Computed values

Q: What does HSE06 give for the (010) face of RhMgSi2 (space group Cmcm) (film 17.9 angstroms in thickness)?
A: The density of states N(E) averaged over approximately E_F ± 0.2 eV is 0.193 states/eV per atom.

Task: estimate the DD-PBE0 result for a neutral C-on-Cl antisite in NiRbC2N2Cl (space group I4/mmm) (periodic cell with 28 atoms).
Answer: computed widest DOS gap near the Fermi level E_F 2.156 eV, computed occupied-unoccupied gap 2.156 eV, net spin magnetisation per cell 3 μB and largest atomic spin magnetic moment 1.672 μB

Task: estimate the LDA result for ordered CsUHf0.5Ti0.5Te5 (space group P2/m).
Answer: net magnetic moment μ 0.22 μB/atom

Q: What does HSE06 give for the (010) face of In2Co (space group Fddd) (film 9.4 angstroms in thickness)?
A: The density of states N(E) averaged over approximately E_F ± 0.2 eV is 0.275 states/eV per atom, the degree of spin polarisation around E_F is 20.40 % and the largest atomic spin magnetic moment is 1.720 μB.

Task: estimate the r²SCAN result for PtCo2Ni2Fe11 (space group P1) (near pair).
Answer: density of states N(E) averaged over approximately E_F ± 0.4 eV 0.606 states/eV per atom, degree of spin polarisation around E_F -57.10 %, net spin magnetisation per cell 36.58 μB and largest atomic spin magnetic moment 3.004 μB

Q: What does GGA-PBEsol give for a Ta-for-Y substitution in ThSi2-type YSi2 (x_Ta = 5.56%)?
A: The density of states N(E) averaged over approximately E_F ± 0.4 eV is 0.439 states/eV per atom.

Task: estimate the optB86b-vdW result for CoTeS2 (space group R-3m).
Answer: density of states N(E) averaged over approximately E_F ± 0.4 eV 0.493 states/eV per atom

Task: estimate the HSE06 result for a Ca-for-La substitution in FeLa2LiO6 (space group R-3) (1 out of 8) (remark: not the ground state; doubtful: it includes the strain energy of another functional's geometry).
Answer: substitution energy 4.84 eV